Simulation summary

- ZnGa4Al5 in P2/m: r²SCAN bulk elastic modulus 77 GPa
- ordered In0.5Ga0.5S in C2/c, no. 15: PET-OMat-S (machine-learned potential) bulk elastic modulus 15 GPa
- Co1 Cu1 Sn2 in P-6m2, no. 187: PET-OMat-S (machine-learned potential) bulk elastic modulus 90 GPa
- Al1 V3 Zr2 in R-3m, no. 166: HSE06 bulk elastic modulus 141 GPa
- Ir4P5N3 in P1: SevenNet-l3i5 (machine-learned potential) bulk elastic modulus 148 GPa
- ordered Ba0.5Sr0.25Ca0.25O in P4/mmm, no. 123: LDA bulk elastic modulus 95 GPa
- Co3 V1 Zr2 in R-3m, no. 166: r²SCAN bulk elastic modulus 187 GPa
- ordered Al0.75In0.25As0.25Sb0.75 in Cm, no. 8: PBEsol bulk elastic modulus 55 GPa
- Al1 S2 Sn1 in I4/mcm, no. 140: PET-OMat-S (machine-learned potential) bulk elastic modulus 39 GPa
- Si3 Yb5 in P6_3/mcm, no. 193: PET-OMat-S (machine-learned potential) bulk elastic modulus 79 GPa
- Co5 Fe1 Pd2 in P3m1, no. 156: EAM (force field) bulk elastic modulus 172 GPa
- In2 Mg7 in P-31m, no. 162: PBEsol bulk elastic modulus 41 GPa
- Ir1 Nb2 Rh1 in P4/mmm, no. 123: PBEsol bulk elastic modulus 262 GPa
- Pd1 Pt3 Sn8 in Pm-3m, no. 221: r²SCAN bulk elastic modulus 103 GPa
- S2 Se2 V5 in C2/m, no. 12: PET-OMat-S (machine-learned potential) bulk elastic modulus 103 GPa
- Zr3NiSi3 in C2/m: MACE-MPA-0 (machine-learned potential) bulk elastic modulus 149 GPa
- BeZnTe2 in Pmc21: PET-MAD-S 1.6+D3(BJ) (machine-learned potential) bulk elastic modulus 52 GPa
- V8Al4CN3 in P-3m1: SevenNet-0 (machine-learned potential) bulk elastic modulus 197 GPa
- Br1 Cl3 Nb1 in C2/m, no. 12: LDA bulk elastic modulus 33 GPa
- N2 Ti1 Zr2 in C2/m, no. 12: PET-OMAD-S (machine-learned potential) bulk elastic modulus 186 GPa
- K2TlCl3 in Immm: r²SCAN bulk elastic modulus 20 GPa
- Si4 Ti3 Zr2 in P2_1/c, no. 14: PBEsol bulk elastic modulus 155 GPa
- Ag2 Ga1 Y3 in C2/m, no. 12: PET-OMAD-S (machine-learned potential) bulk elastic modulus 69 GPa
- RbSrCl3 in P4/mbm: PET-OMat-S+D3(BJ) (machine-learned potential) bulk elastic modulus 22 GPa